Simulation summary

crystal & case & theory & remark & formation energy (reference species: H2O(g), H2(g)) [eV] & adsorption energy difference from the bare surface (positive if weaker) [eV] \\
\hline
O(ads) on Ru(10-15) predosed with O to 14.8 atoms per nm² & A = 1.35 nm² & optB88-vdW//rev-vdW-DF2 & the same calculation in rev-vdW-DF2 missed its lab check on clean surfaces; the layer rearranges into a higher form than its reference, and a lower one may exist; the search may have missed a lower arrangement of the layer & 1.60 & 2.43 \\